Simulation summary

hexagonal Al₃IrTa₂ (P6₃/mmc, no. 194) was studied in LDA, where its density of states within about 0.4 eV of the Fermi level equals 0.521 states/eV per atom. HfBi2 (Pnma) was studied in OFR2, where its density of states within about 0.4 eV of the Fermi level equals 0.309 states/eV per atom. NaLiCuF6 (P-31c) was studied in OFR2 (remark: doubtful: the average over energy may be far from the value at the Fermi level itself, and can even change the other way), where its density of states within about 0.4 eV of the Fermi level equals 0.319 states/eV per atom. Within GGA-PBEsol, tetragonal Bi₈O₈Te₃S (P4/mmm, no. 123) (shear strain of +3% between the [110] and [001] directions) is found to have a density of states within about 0.4 eV of the Fermi level of 0.043 states/eV per atom, an energy relative to the unstrained cell of 1.214 meV/atom and a shear stress of 0.690 GPa. UAuSb2 (P4/nmm) (+3% biaxial strain in the (001) plane, other dimensions held) was studied in SOGGA, where its density of states within about 0.4 eV of the Fermi level equals 1.733 states/eV per atom and its largest spin moment on one atom equals 2.292 μB. Within rev-vdW-DF2, hexagonal Ga₂Co₂S₅ (P6₃/mmc, no. 194) is found to have a density of states within about 0.4 eV of the Fermi level of 0.418 states/eV per atom, a spin polarisation near the Fermi level of 8.89 % and a largest spin moment on one atom of 0.690 μB. Within r²SCAN, monoclinic Al₄Ga₄AsPSb₆ (Cm, no. 8) (under an applied pressure of 1.5 GPa) is found to have a density of states within about 0.4 eV of the Fermi level of 0.043 states/eV per atom. monoclinic Au₄YLa₃Ge₄ (C2/m, no. 12) was studied in GGA-PBEsol, where its density of states within about 0.4 eV of the Fermi level equals 0.481 states/eV per atom. Within r²SCAN, monoclinic NiCr₃P₄ (Cm, no. 8) is found to have a density of states within about 0.4 eV of the Fermi level of 0.483 states/eV per atom, a spin polarisation near the Fermi level of -12.99 % and a largest spin moment on one atom of 1.862 μB. cubic W₂V₁₂SiGe (Fm3̄, no. 202) was studied in vdW-DF2, where its density of states within about 0.4 eV of the Fermi level equals 1.087 states/eV per atom. cubic CdLa₃O₄ (Pm3̄m, no. 221) was studied in HSE, where its density of states within about 0.4 eV of the Fermi level equals 0.296 states/eV per atom. Within TPSS, trigonal GeSnC₂ (P3m1, no. 156) is found to have a density of states within about 0.4 eV of the Fermi level of 0.100 states/eV per atom. orthorhombic PbSnFe (Ima2, no. 46) (alternating spin-up and spin-down (100) planes) was studied in HSE, where its density of states within about 0.4 eV of the Fermi level equals 0.443 states/eV per atom, its largest spin moment on one atom equals 3.162 μB and its energy relative to the ferromagnetic start equals 239.7 meV per Fe atom. triclinic NiRhVTa₅ (P1, no. 1) was studied in HISS, where its density of states within about 0.4 eV of the Fermi level equals 0.549 states/eV per atom. Within SCAN+rVV10, NpNi2 (R-3m) is found to have a density of states within about 0.4 eV of the Fermi level of 1.831 states/eV per atom and a largest spin moment on one atom of 3.587 μB. Mo2Zr2S5Te3 (P3m1) was studied in r2SCAN+rVV10, where its density of states within about 0.4 eV of the Fermi level equals 0.386 states/eV per atom, its shear modulus (Hill average) equals 16.00 GPa, its Young's modulus (Hill average) equals 42.47 GPa, its elastic constant C11 equals 99.21 GPa, its elastic constant C12 equals 62.54 GPa and its elastic constant C13 equals 12.49 GPa.